Calculated properties

Crystal; Symmetry; Theory; Compression modulus [GPa]
Al₂AsBi₃In₂; P4̄m2; PET-OMAD-S (machine-learned potential); 43